Task: estimate the Boltzmann equation in the hybrid HSE06, with Te's mass set to 32.1 result for chalcopyrite CuAlTe2 (temperature: 300, mass of: Te, mass: 32.1).
Answer: off-diagonal share of the phonon thermal conductivity at room temperature in an HSE06 BTE calculation with the mass of one atomic species changed 1.42 %, HSE06-BTE ratio of four-phonon to total scattering for heat-conducting modes at room temperature, with the mass of one atomic species altered 14.1 %, phonon mean free path at 50% cumulative lattice thermal conductivity at room temperature (BTE, HSE06, one element's mass changed) 352.4 nm, κ_lat(300 K) along the a axis from the BTE with HSE06 force constants and mass substitution on one element 7.07 W/m-K, κL along b at room temperature (BTE, HSE06, one element's mass modified) 7.07 W/m-K and κ_lat,c (300 K, BTE, HSE06, mass substitution on one element) 7.98 W/m-K

Task: estimate the Boltzmann equation in the hybrid HSE06, with Ge's mass set to 28.1 result for orthorhombic MgGeN2 (No. 33) (temperature: 300, mass of: Ge, mass: 28.1).
Answer: off-diagonal share of the phonon thermal conductivity at room temperature in an HSE06 BTE calculation with the mass of one atomic species changed 0.50 %, HSE06-BTE ratio of four-phonon to total scattering for heat-conducting modes at room temperature, with the mass of one atomic species altered 2.2 %, phonon mean free path at 50% cumulative lattice thermal conductivity at room temperature (BTE, HSE06, one element's mass changed) 223.1 nm, κ_lat(300 K) along the a axis from the BTE with HSE06 force constants and mass substitution on one element 76.68 W/m-K, κL along b at room temperature (BTE, HSE06, one element's mass modified) 77.37 W/m-K and κ_lat,c (300 K, BTE, HSE06, mass substitution on one element) 79.46 W/m-K

Q: What does Boltzmann equation in the hybrid HSE06, with Ge's mass set to 28.1 give for ordered ZnSn0.5Ge0.5N2 (No. 31) (temperature: 300, mass of: Ge, mass: 28.1)?
A: The off-diagonal share of the phonon thermal conductivity at room temperature in an HSE06 BTE calculation with the mass of one atomic species changed is 0.34 %, the HSE06-BTE ratio of four-phonon to total scattering for heat-conducting modes at room temperature, with the mass of one atomic species altered is 3.7 %, the phonon mean free path at 50% cumulative lattice thermal conductivity at room temperature (BTE, HSE06, one element's mass changed) is 480.2 nm, the κ_lat(300 K) along the a axis from the BTE with HSE06 force constants and mass substitution on one element is 47.87 W/m-K, the κL along b at room temperature (BTE, HSE06, one element's mass modified) is 40.80 W/m-K and the κ_lat,c (300 K, BTE, HSE06, mass substitution on one element) is 47.53 W/m-K.

Task: estimate the Boltzmann equation in the hybrid HSE06, with Mo's mass set to 184 result for YMoN3 (No. 15) (temperature: 300, mass of: Mo, mass: 184.0).
Answer: off-diagonal share of the phonon thermal conductivity at room temperature in an HSE06 BTE calculation with the mass of one atomic species changed 4.72 %, HSE06-BTE ratio of four-phonon to total scattering for heat-conducting modes at room temperature, with the mass of one atomic species altered 3.6 %, phonon mean free path at 50% cumulative lattice thermal conductivity at room temperature (BTE, HSE06, one element's mass changed) 43.5 nm, κ_lat(300 K) along the a axis from the BTE with HSE06 force constants and mass substitution on one element 6.20 W/m-K, κL along b at room temperature (BTE, HSE06, one element's mass modified) 5.02 W/m-K and κ_lat,c (300 K, BTE, HSE06, mass substitution on one element) 9.47 W/m-K

Task: estimate the Boltzmann equation in the hybrid HSE06, with Si's mass set to 118.7 result for SiPN3 (P21) (temperature: 300, mass of: Si, mass: 118.7).
Answer: off-diagonal share of the phonon thermal conductivity at room temperature in an HSE06 BTE calculation with the mass of one atomic species changed 0.06 %, HSE06-BTE ratio of four-phonon to total scattering for heat-conducting modes at room temperature, with the mass of one atomic species altered 2.8 %, phonon mean free path at 50% cumulative lattice thermal conductivity at room temperature (BTE, HSE06, one element's mass changed) 575.2 nm, κ_lat(300 K) along the a axis from the BTE with HSE06 force constants and mass substitution on one element 81.17 W/m-K, κL along b at room temperature (BTE, HSE06, one element's mass modified) 92.55 W/m-K and κ_lat,c (300 K, BTE, HSE06, mass substitution on one element) 77.37 W/m-K

Q: What does Boltzmann equation in the hybrid HSE06, with Ag's mass set to 65.4 give for AgZn2GaSe4 (No. 121) (temperature: 300, mass of: Ag, mass: 65.4)?
A: The off-diagonal share of the phonon thermal conductivity at room temperature in an HSE06 BTE calculation with the mass of one atomic species changed is 2.82 %, the HSE06-BTE ratio of four-phonon to total scattering for heat-conducting modes at room temperature, with the mass of one atomic species altered is 19.3 %, the phonon mean free path at 50% cumulative lattice thermal conductivity at room temperature (BTE, HSE06, one element's mass changed) is 94.2 nm, the κ_lat(300 K) along the a axis from the BTE with HSE06 force constants and mass substitution on one element is 4.72 W/m-K, the κL along b at room temperature (BTE, HSE06, one element's mass modified) is 4.72 W/m-K and the κ_lat,c (300 K, BTE, HSE06, mass substitution on one element) is 4.68 W/m-K.

Task: estimate the Boltzmann equation in the hybrid HSE06, with Al's mass set to 75 result for Al2GeTe (No. 122) (temperature: 300, mass of: Al, mass: 75.0).
Answer: off-diagonal share of the phonon thermal conductivity at room temperature in an HSE06 BTE calculation with the mass of one atomic species changed 1.17 %, HSE06-BTE ratio of four-phonon to total scattering for heat-conducting modes at room temperature, with the mass of one atomic species altered 9.6 %, phonon mean free path at 50% cumulative lattice thermal conductivity at room temperature (BTE, HSE06, one element's mass changed) 120.2 nm, κ_lat(300 K) along the a axis from the BTE with HSE06 force constants and mass substitution on one element 13.21 W/m-K, κL along b at room temperature (BTE, HSE06, one element's mass modified) 13.21 W/m-K and κ_lat,c (300 K, BTE, HSE06, mass substitution on one element) 12.83 W/m-K

Q: What does Boltzmann equation in the hybrid HSE06, with Ca's mass set to 112.4 give for CaSnO3 (R-3) (temperature: 300, mass of: Ca, mass: 112.4)?
A: The off-diagonal share of the phonon thermal conductivity at room temperature in an HSE06 BTE calculation with the mass of one atomic species changed is 2.28 %, the HSE06-BTE ratio of four-phonon to total scattering for heat-conducting modes at room temperature, with the mass of one atomic species altered is 4.0 %, the phonon mean free path at 50% cumulative lattice thermal conductivity at room temperature (BTE, HSE06, one element's mass changed) is 90.1 nm, the κ_lat(300 K) along the a axis from the BTE with HSE06 force constants and mass substitution on one element is 10.64 W/m-K, the κL along b at room temperature (BTE, HSE06, one element's mass modified) is 10.64 W/m-K and the κ_lat,c (300 K, BTE, HSE06, mass substitution on one element) is 8.77 W/m-K.

Task: estimate the Boltzmann equation in the hybrid HSE06, with Ca's mass set to 24.3 result for Ca2InSbN4 (Pmn21) (temperature: 300, grain: 20, mass of: Ca, mass: 24.3).
Answer: off-diagonal share of the phonon thermal conductivity at room temperature in an HSE06 BTE calculation with the mass of one atomic species changed 0.91 %, HSE06-BTE ratio of four-phonon to total scattering for heat-conducting modes at room temperature, with the mass of one atomic species altered 4.2 %, phonon mean free path at 50% cumulative lattice thermal conductivity at room temperature (BTE, HSE06, one element's mass changed) 92.5 nm, κ_lat(300 K) along the a axis from the BTE with HSE06 force constants and mass substitution on one element 26.02 W/m-K, κL along b at room temperature (BTE, HSE06, one element's mass modified) 12.15 W/m-K and κ_lat,c (300 K, BTE, HSE06, mass substitution on one element) 20.35 W/m-K

Task: estimate the Boltzmann equation in the hybrid HSE06, with Zn's mass set to 112.4 result for AgZn2AlS4 (I-42m) (temperature: 300, mass of: Zn, mass: 112.4).
Answer: off-diagonal share of the phonon thermal conductivity at room temperature in an HSE06 BTE calculation with the mass of one atomic species changed 1.82 %, HSE06-BTE ratio of four-phonon to total scattering for heat-conducting modes at room temperature, with the mass of one atomic species altered 20.5 %, phonon mean free path at 50% cumulative lattice thermal conductivity at room temperature (BTE, HSE06, one element's mass changed) 175.1 nm, κ_lat(300 K) along the a axis from the BTE with HSE06 force constants and mass substitution on one element 5.65 W/m-K, κL along b at room temperature (BTE, HSE06, one element's mass modified) 5.65 W/m-K and κ_lat,c (300 K, BTE, HSE06, mass substitution on one element) 4.17 W/m-K

Task: estimate the Boltzmann equation in the hybrid HSE06, with Ru's mass set to 238 result for RuIn3 (P42/mnm) (temperature: 300, mass of: Ru, mass: 238.0).
Answer: off-diagonal share of the phonon thermal conductivity at room temperature in an HSE06 BTE calculation with the mass of one atomic species changed 4.67 %, HSE06-BTE ratio of four-phonon to total scattering for heat-conducting modes at room temperature, with the mass of one atomic species altered 4.1 %, phonon mean free path at 50% cumulative lattice thermal conductivity at room temperature (BTE, HSE06, one element's mass changed) 54.0 nm, κ_lat(300 K) along the a axis from the BTE with HSE06 force constants and mass substitution on one element 3.95 W/m-K, κL along b at room temperature (BTE, HSE06, one element's mass modified) 3.95 W/m-K and κ_lat,c (300 K, BTE, HSE06, mass substitution on one element) 3.16 W/m-K

Task: estimate the Boltzmann equation in the hybrid HSE06, with S's mass set to 127.6 result for chalcopyrite CuGaS2 (temperature: 300, mass of: S, mass: 127.6).
Answer: off-diagonal share of the phonon thermal conductivity at room temperature in an HSE06 BTE calculation with the mass of one atomic species changed 1.39 %, HSE06-BTE ratio of four-phonon to total scattering for heat-conducting modes at room temperature, with the mass of one atomic species altered 15.7 %, phonon mean free path at 50% cumulative lattice thermal conductivity at room temperature (BTE, HSE06, one element's mass changed) 123.9 nm, κ_lat(300 K) along the a axis from the BTE with HSE06 force constants and mass substitution on one element 9.24 W/m-K, κL along b at room temperature (BTE, HSE06, one element's mass modified) 9.24 W/m-K and κ_lat,c (300 K, BTE, HSE06, mass substitution on one element) 10.43 W/m-K

Q: What does Boltzmann equation in the hybrid HSE06, with Li's mass set to 69.7 give for Li3BiS3 (No. 148) (temperature: 300, mass of: Li, mass: 69.7)?
A: The off-diagonal share of the phonon thermal conductivity at room temperature in an HSE06 BTE calculation with the mass of one atomic species changed is 22.00 %, the HSE06-BTE ratio of four-phonon to total scattering for heat-conducting modes at room temperature, with the mass of one atomic species altered is 11.0 %, the phonon mean free path at 50% cumulative lattice thermal conductivity at room temperature (BTE, HSE06, one element's mass changed) is 33.2 nm, the κ_lat(300 K) along the a axis from the BTE with HSE06 force constants and mass substitution on one element is 1.23 W/m-K, the κL along b at room temperature (BTE, HSE06, one element's mass modified) is 1.23 W/m-K and the κ_lat,c (300 K, BTE, HSE06, mass substitution on one element) is 1.26 W/m-K.

Q: What does Boltzmann equation in the hybrid HSE06, with La's mass set to 24.3 give for La2Sn2O7 pyrochlore (temperature: 300, grain: 20, mass of: La, mass: 24.3)?
A: The off-diagonal share of the phonon thermal conductivity at room temperature in an HSE06 BTE calculation with the mass of one atomic species changed is 8.75 %, the HSE06-BTE ratio of four-phonon to total scattering for heat-conducting modes at room temperature, with the mass of one atomic species altered is 4.4 %, the phonon mean free path at 50% cumulative lattice thermal conductivity at room temperature (BTE, HSE06, one element's mass changed) is 56.4 nm, the κ_lat(300 K) along the a axis from the BTE with HSE06 force constants and mass substitution on one element is 7.59 W/m-K, the κL along b at room temperature (BTE, HSE06, one element's mass modified) is 7.59 W/m-K and the κ_lat,c (300 K, BTE, HSE06, mass substitution on one element) is 7.59 W/m-K.

Q: What does Boltzmann equation in the hybrid HSE06, with Mg's mass set to 65.4 give for BaMg2Sb2 (No. 164) (temperature: 300, mass of: Mg, mass: 65.4)?
A: The off-diagonal share of the phonon thermal conductivity at room temperature in an HSE06 BTE calculation with the mass of one atomic species changed is 1.55 %, the HSE06-BTE ratio of four-phonon to total scattering for heat-conducting modes at room temperature, with the mass of one atomic species altered is 7.1 %, the phonon mean free path at 50% cumulative lattice thermal conductivity at room temperature (BTE, HSE06, one element's mass changed) is 26.3 nm, the κ_lat(300 K) along the a axis from the BTE with HSE06 force constants and mass substitution on one element is 4.22 W/m-K, the κL along b at room temperature (BTE, HSE06, one element's mass modified) is 4.22 W/m-K and the κ_lat,c (300 K, BTE, HSE06, mass substitution on one element) is 3.70 W/m-K.

Task: estimate the Boltzmann equation in the hybrid HSE06, with Mg's mass set to 112.4 result for ordered Mg0.25Cd0.75Se (No. 215) (temperature: 300, mass of: Mg, mass: 112.4).
Answer: off-diagonal share of the phonon thermal conductivity at room temperature in an HSE06 BTE calculation with the mass of one atomic species changed 1.00 %, HSE06-BTE ratio of four-phonon to total scattering for heat-conducting modes at room temperature, with the mass of one atomic species altered 29.0 %, phonon mean free path at 50% cumulative lattice thermal conductivity at room temperature (BTE, HSE06, one element's mass changed) 241.2 nm, κ_lat(300 K) along the a axis from the BTE with HSE06 force constants and mass substitution on one element 9.55 W/m-K, κL along b at room temperature (BTE, HSE06, one element's mass modified) 9.55 W/m-K and κ_lat,c (300 K, BTE, HSE06, mass substitution on one element) 9.55 W/m-K

Q: What does Boltzmann equation in the hybrid HSE06, with Cs's mass set to 39.1 give for CsPt2Se3 (No. 166) (temperature: 300, mass of: Cs, mass: 39.1)?
A: The off-diagonal share of the phonon thermal conductivity at room temperature in an HSE06 BTE calculation with the mass of one atomic species changed is 3.84 %, the HSE06-BTE ratio of four-phonon to total scattering for heat-conducting modes at room temperature, with the mass of one atomic species altered is 11.8 %, the phonon mean free path at 50% cumulative lattice thermal conductivity at room temperature (BTE, HSE06, one element's mass changed) is 38.0 nm, the κ_lat(300 K) along the a axis from the BTE with HSE06 force constants and mass substitution on one element is 3.81 W/m-K, the κL along b at room temperature (BTE, HSE06, one element's mass modified) is 3.81 W/m-K and the κ_lat,c (300 K, BTE, HSE06, mass substitution on one element) is 0.48 W/m-K.

Task: estimate the Boltzmann equation in the hybrid HSE06, with Pb's mass set to 118.7 result for PbGa4O8 (No. 12) (temperature: 300, mass of: Pb, mass: 118.7).
Answer: off-diagonal share of the phonon thermal conductivity at room temperature in an HSE06 BTE calculation with the mass of one atomic species changed 4.18 %, HSE06-BTE ratio of four-phonon to total scattering for heat-conducting modes at room temperature, with the mass of one atomic species altered 7.0 %, phonon mean free path at 50% cumulative lattice thermal conductivity at room temperature (BTE, HSE06, one element's mass changed) 39.7 nm, κ_lat(300 K) along the a axis from the BTE with HSE06 force constants and mass substitution on one element 6.68 W/m-K, κL along b at room temperature (BTE, HSE06, one element's mass modified) 12.75 W/m-K and κ_lat,c (300 K, BTE, HSE06, mass substitution on one element) 8.97 W/m-K

Q: What does Boltzmann equation in the hybrid HSE06, with Ta's mass set to 121.8 give for trirutile MgTa2O6 (temperature: 300, mass of: Ta, mass: 121.8)?
A: The off-diagonal share of the phonon thermal conductivity at room temperature in an HSE06 BTE calculation with the mass of one atomic species changed is 8.98 %, the HSE06-BTE ratio of four-phonon to total scattering for heat-conducting modes at room temperature, with the mass of one atomic species altered is 13.0 %, the phonon mean free path at 50% cumulative lattice thermal conductivity at room temperature (BTE, HSE06, one element's mass changed) is 24.6 nm, the κ_lat(300 K) along the a axis from the BTE with HSE06 force constants and mass substitution on one element is 7.18 W/m-K, the κL along b at room temperature (BTE, HSE06, one element's mass modified) is 7.18 W/m-K and the κ_lat,c (300 K, BTE, HSE06, mass substitution on one element) is 6.50 W/m-K.

Task: estimate the Boltzmann equation in the hybrid HSE06, with Ge's mass set to 118.7 result for Cd2GeO4 (No. 74) (temperature: 300, grain: 20, mass of: Ge, mass: 118.7).
Answer: off-diagonal share of the phonon thermal conductivity at room temperature in an HSE06 BTE calculation with the mass of one atomic species changed 7.00 %, HSE06-BTE ratio of four-phonon to total scattering for heat-conducting modes at room temperature, with the mass of one atomic species altered 7.0 %, phonon mean free path at 50% cumulative lattice thermal conductivity at room temperature (BTE, HSE06, one element's mass changed) 51.7 nm, κ_lat(300 K) along the a axis from the BTE with HSE06 force constants and mass substitution on one element 5.33 W/m-K, κL along b at room temperature (BTE, HSE06, one element's mass modified) 5.34 W/m-K and κ_lat,c (300 K, BTE, HSE06, mass substitution on one element) 6.36 W/m-K

Task: estimate the Boltzmann equation in the hybrid HSE06, with Sb's mass set to 209 result for Tm3Au3Sb4 (No. 220) (temperature: 300, mass of: Sb, mass: 209.0).
Answer: off-diagonal share of the phonon thermal conductivity at room temperature in an HSE06 BTE calculation with the mass of one atomic species changed 10.97 %, HSE06-BTE ratio of four-phonon to total scattering for heat-conducting modes at room temperature, with the mass of one atomic species altered 5.2 %, phonon mean free path at 50% cumulative lattice thermal conductivity at room temperature (BTE, HSE06, one element's mass changed) 39.9 nm, κ_lat(300 K) along the a axis from the BTE with HSE06 force constants and mass substitution on one element 1.33 W/m-K, κL along b at room temperature (BTE, HSE06, one element's mass modified) 1.33 W/m-K and κ_lat,c (300 K, BTE, HSE06, mass substitution on one element) 1.33 W/m-K

Q: What does Boltzmann equation in the hybrid HSE06, with K's mass set to 156 give for KNd2NbO6 (No. 12) (temperature: 300, mass of: K, mass: 156.0)?
A: The off-diagonal share of the phonon thermal conductivity at room temperature in an HSE06 BTE calculation with the mass of one atomic species changed is 11.78 %, the HSE06-BTE ratio of four-phonon to total scattering for heat-conducting modes at room temperature, with the mass of one atomic species altered is 6.6 %, the phonon mean free path at 50% cumulative lattice thermal conductivity at room temperature (BTE, HSE06, one element's mass changed) is 52.2 nm, the κ_lat(300 K) along the a axis from the BTE with HSE06 force constants and mass substitution on one element is 2.92 W/m-K, the κL along b at room temperature (BTE, HSE06, one element's mass modified) is 3.74 W/m-K and the κ_lat,c (300 K, BTE, HSE06, mass substitution on one element) is 2.72 W/m-K.

Q: What does Boltzmann equation in the hybrid HSE06, with Al's mass set to 114.8 give for ordered CuIn0.5Al0.5Se2 (No. 82) (temperature: 300, mass of: Al, mass: 114.8)?
A: The off-diagonal share of the phonon thermal conductivity at room temperature in an HSE06 BTE calculation with the mass of one atomic species changed is 2.26 %, the HSE06-BTE ratio of four-phonon to total scattering for heat-conducting modes at room temperature, with the mass of one atomic species altered is 15.9 %, the phonon mean free path at 50% cumulative lattice thermal conductivity at room temperature (BTE, HSE06, one element's mass changed) is 223.4 nm, the κ_lat(300 K) along the a axis from the BTE with HSE06 force constants and mass substitution on one element is 5.51 W/m-K, the κL along b at room temperature (BTE, HSE06, one element's mass modified) is 5.51 W/m-K and the κ_lat,c (300 K, BTE, HSE06, mass substitution on one element) is 6.32 W/m-K.

Task: estimate the Boltzmann equation in the hybrid HSE06, with Ti's mass set to 91.2 result for Ti3O3N2 (No. 63) (temperature: 300, grain: 20, mass of: Ti, mass: 91.2).
Answer: off-diagonal share of the phonon thermal conductivity at room temperature in an HSE06 BTE calculation with the mass of one atomic species changed 5.85 %, HSE06-BTE ratio of four-phonon to total scattering for heat-conducting modes at room temperature, with the mass of one atomic species altered 7.9 %, phonon mean free path at 50% cumulative lattice thermal conductivity at room temperature (BTE, HSE06, one element's mass changed) 58.2 nm, κ_lat(300 K) along the a axis from the BTE with HSE06 force constants and mass substitution on one element 10.49 W/m-K, κL along b at room temperature (BTE, HSE06, one element's mass modified) 7.67 W/m-K and κ_lat,c (300 K, BTE, HSE06, mass substitution on one element) 9.92 W/m-K

Q: What does Boltzmann equation in the hybrid HSE06, with N's mass set to 31 give for zinc-blende GaN (temperature: 300, mass of: N, mass: 31.0)?
A: The off-diagonal share of the phonon thermal conductivity at room temperature in an HSE06 BTE calculation with the mass of one atomic species changed is 0.77 %, the HSE06-BTE ratio of four-phonon to total scattering for heat-conducting modes at room temperature, with the mass of one atomic species altered is 3.1 %, the phonon mean free path at 50% cumulative lattice thermal conductivity at room temperature (BTE, HSE06, one element's mass changed) is 245.9 nm, the κ_lat(300 K) along the a axis from the BTE with HSE06 force constants and mass substitution on one element is 134.38 W/m-K, the κL along b at room temperature (BTE, HSE06, one element's mass modified) is 134.38 W/m-K and the κ_lat,c (300 K, BTE, HSE06, mass substitution on one element) is 134.38 W/m-K.

Task: estimate the Boltzmann equation in the hybrid HSE06, with Cd's mass set to 24.3 result for CdZn3O4 (P3m1) (temperature: 300, mass of: Cd, mass: 24.3).
Answer: off-diagonal share of the phonon thermal conductivity at room temperature in an HSE06 BTE calculation with the mass of one atomic species changed 0.83 %, HSE06-BTE ratio of four-phonon to total scattering for heat-conducting modes at room temperature, with the mass of one atomic species altered 9.7 %, phonon mean free path at 50% cumulative lattice thermal conductivity at room temperature (BTE, HSE06, one element's mass changed) 62.2 nm, κ_lat(300 K) along the a axis from the BTE with HSE06 force constants and mass substitution on one element 24.16 W/m-K, κL along b at room temperature (BTE, HSE06, one element's mass modified) 24.16 W/m-K and κ_lat,c (300 K, BTE, HSE06, mass substitution on one element) 17.35 W/m-K

Task: estimate the Boltzmann equation in the hybrid HSE06, with Lu's mass set to 27 result for orthorhombic LaLuO3 (temperature: 300, grain: 20, mass of: Lu, mass: 27.0).
Answer: off-diagonal share of the phonon thermal conductivity at room temperature in an HSE06 BTE calculation with the mass of one atomic species changed 22.06 %, HSE06-BTE ratio of four-phonon to total scattering for heat-conducting modes at room temperature, with the mass of one atomic species altered 19.7 %, phonon mean free path at 50% cumulative lattice thermal conductivity at room temperature (BTE, HSE06, one element's mass changed) 7.4 nm, κ_lat(300 K) along the a axis from the BTE with HSE06 force constants and mass substitution on one element 2.53 W/m-K, κL along b at room temperature (BTE, HSE06, one element's mass modified) 2.90 W/m-K and κ_lat,c (300 K, BTE, HSE06, mass substitution on one element) 2.65 W/m-K

Task: estimate the Boltzmann equation in the hybrid HSE06, with Si's mass set to 116.2 result for chalcopyrite MgSiAs2 (temperature: 300, mass of: Si, mass: 116.2).
Answer: off-diagonal share of the phonon thermal conductivity at room temperature in an HSE06 BTE calculation with the mass of one atomic species changed 0.86 %, HSE06-BTE ratio of four-phonon to total scattering for heat-conducting modes at room temperature, with the mass of one atomic species altered 7.9 %, phonon mean free path at 50% cumulative lattice thermal conductivity at room temperature (BTE, HSE06, one element's mass changed) 151.8 nm, κ_lat(300 K) along the a axis from the BTE with HSE06 force constants and mass substitution on one element 14.09 W/m-K, κL along b at room temperature (BTE, HSE06, one element's mass modified) 14.09 W/m-K and κ_lat,c (300 K, BTE, HSE06, mass substitution on one element) 15.47 W/m-K

Q: What does Boltzmann equation in the hybrid HSE06, with Zn's mass set to 24.3 give for Mg2ZnS3 (No. 36) (temperature: 300, mass of: Zn, mass: 24.3)?
A: The off-diagonal share of the phonon thermal conductivity at room temperature in an HSE06 BTE calculation with the mass of one atomic species changed is 1.00 %, the HSE06-BTE ratio of four-phonon to total scattering for heat-conducting modes at room temperature, with the mass of one atomic species altered is 14.0 %, the phonon mean free path at 50% cumulative lattice thermal conductivity at room temperature (BTE, HSE06, one element's mass changed) is 84.4 nm, the κ_lat(300 K) along the a axis from the BTE with HSE06 force constants and mass substitution on one element is 26.98 W/m-K, the κL along b at room temperature (BTE, HSE06, one element's mass modified) is 29.46 W/m-K and the κ_lat,c (300 K, BTE, HSE06, mass substitution on one element) is 29.28 W/m-K.

Task: estimate the Boltzmann equation in the hybrid HSE06, with Al's mass set to 67.2 result for CuZn2AlTe4 (No. 121) (temperature: 300, mass of: Al, mass: 67.2).
Answer: off-diagonal share of the phonon thermal conductivity at room temperature in an HSE06 BTE calculation with the mass of one atomic species changed 1.14 %, HSE06-BTE ratio of four-phonon to total scattering for heat-conducting modes at room temperature, with the mass of one atomic species altered 15.4 %, phonon mean free path at 50% cumulative lattice thermal conductivity at room temperature (BTE, HSE06, one element's mass changed) 197.3 nm, κ_lat(300 K) along the a axis from the BTE with HSE06 force constants and mass substitution on one element 10.30 W/m-K, κL along b at room temperature (BTE, HSE06, one element's mass modified) 10.30 W/m-K and κ_lat,c (300 K, BTE, HSE06, mass substitution on one element) 10.70 W/m-K

Task: estimate the Boltzmann equation in the hybrid HSE06, with Nb's mass set to 180.9 result for CaNb2O6 (Pbcn) (temperature: 300, mass of: Nb, mass: 180.9).
Answer: off-diagonal share of the phonon thermal conductivity at room temperature in an HSE06 BTE calculation with the mass of one atomic species changed 13.86 %, HSE06-BTE ratio of four-phonon to total scattering for heat-conducting modes at room temperature, with the mass of one atomic species altered 6.7 %, phonon mean free path at 50% cumulative lattice thermal conductivity at room temperature (BTE, HSE06, one element's mass changed) 21.9 nm, κ_lat(300 K) along the a axis from the BTE with HSE06 force constants and mass substitution on one element 2.63 W/m-K, κL along b at room temperature (BTE, HSE06, one element's mass modified) 2.62 W/m-K and κ_lat,c (300 K, BTE, HSE06, mass substitution on one element) 5.13 W/m-K

Q: What does Boltzmann equation in the hybrid HSE06, with Zn's mass set to 24.3 give for ordered Mg0.5Zn0.5S (No. 33) (temperature: 300, grain: 20, mass of: Zn, mass: 24.3)?
A: The off-diagonal share of the phonon thermal conductivity at room temperature in an HSE06 BTE calculation with the mass of one atomic species changed is 1.38 %, the HSE06-BTE ratio of four-phonon to total scattering for heat-conducting modes at room temperature, with the mass of one atomic species altered is 13.8 %, the phonon mean free path at 50% cumulative lattice thermal conductivity at room temperature (BTE, HSE06, one element's mass changed) is 95.0 nm, the κ_lat(300 K) along the a axis from the BTE with HSE06 force constants and mass substitution on one element is 27.21 W/m-K, the κL along b at room temperature (BTE, HSE06, one element's mass modified) is 26.93 W/m-K and the κ_lat,c (300 K, BTE, HSE06, mass substitution on one element) is 25.90 W/m-K.